First-principles data

formula, system, method, remark, result
bare TiN(100), "dimethylbis(methylcyclopentadienyl)hafnium adsorbed, 1.78 nm² cell", rev-vdW-DF2//r2SCAN+rVV10, not checked against measurements, molecular adsorption energy (negative if bound) -0.98 eV
amorphous SiO2 surface with an OH density of 4.1 nm⁻², "reaction O-[C3H9Si]* + Ru(EtCp)(dmpd) → O-Ru(EtCp)* + [C3H9Si]dmpd (Ru(EtCp)(dmpd) = (2,4-dimethylpentadienyl)(ethylcyclopentadienyl)ruthenium) at a full inhibitor layer of (dimethylamino)trimethylsilane (bound by SiMe3(NMe2) + H* → SiC3H9* + C2H7N; 2.8 per nm²), less one molecule per cell,, lateral cell area 1.45 nm², under 10 Pa of gas", transition-state theory on ωB97M-V//r2SCAN+rVV10, "not checked against measurements; a higher saddle may lie on the way; from a constrained structure, not a true saddle; one patch of a glass that a learned potential made; the slab has a lower form; with estimated vibrations", log10 of the rate constant of the reaction from the adsorbed state in s⁻¹ (250 °C) -14.0
amorphous HfO2 with 6.7 OH per nm², "reaction C3H3N2* + H* → imidazole at a full inhibitor layer of imidazole (bound by imidazole + OH* → C3H3N2* + H2O; 3.3 per nm²), 1.19 nm² cell", transition-state theory on HSE06-D3(BJ)//r2SCAN+rVV10, r2SCAN+rVV10 missed its lab check on layers' densities and losses; one patch of a glass that a learned potential made, log10 of the rate constant of the forward reaction in s⁻¹ (250 °C) 11.6
bare Cu(111) surface, "reaction HfCp(OMe)3 → Hf(C5H5)(OMe)2* + OMe* (HfCp(OMe)3 = (cyclopentadienyl)trimethoxohafnium) at a full inhibitor layer of butanethiol (bound by BuSH → C4H9S* + ½ H2; 6.1 per nm²), lateral cell area 1.48 nm², under 10 Pa of gas", transition-state theory on optB88-vdW//r2SCAN+rVV10, "not checked against measurements; a surface atom is drawn up, over an unknown barrier; from a constrained structure, not a true saddle; with estimated vibrations", log10 of the rate constant of the reaction from the adsorbed state in s⁻¹ (250 °C) -25.4
H-terminated Ru(0001) with one H atom in every fcc hollow, "reaction Ru(tmm)(CO)3 → Ru(tmm)(CO)2* + CO* (Ru(tmm)(CO)3 = tricarbonyl(trimethylenemethane)ruthenium), surface cell area 1.01 nm²", optB88-vdW//r2SCAN+rVV10, not checked against measurements, reaction energy (from the separated reactants to the adsorbed products) -0.26 eV
bare W(110) surface, "reaction [C4H9S]* + MoCp2H2 → H* + [C4H9S]MoH(C5H5)2 (MoCp2H2 = bis(cyclopentadienyl)dihydridomolybdenum) at a full inhibitor layer of butanethiol (bound by BuSH → C4H9S* + ½ H2; 6.1 per nm²), lateral cell area 1.48 nm², under 10 Pa of gas", transition-state theory on rev-vdW-DF2//r2SCAN+rVV10, "not checked against measurements; from a constrained structure, not a true saddle; with estimated vibrations", log10 of the rate constant of the reaction from the adsorbed state in s⁻¹ (250 °C) -49.2